* CaIrO3-type Al₂O₃: derived from r2SCAN and from AFQMC on cohesion (with the RPA's size correction) AFQMC cohesive energy per unit volume 0.752 eV/Å³